| Compound | Space group | Functional | Remark | Result |
|---|---|---|---|---|
| trigonal Si9O17 | #144 | DFT (r2SCAN) | or more | maximum directional electron effective mass 50 m_0; hole effective mass in the heaviest direction 50 m_0 |
| triclinic FeHf(BO3)2 | #2 | r2SCAN+U | - | G 57 GPa; elastic modulus (E) 152 GPa |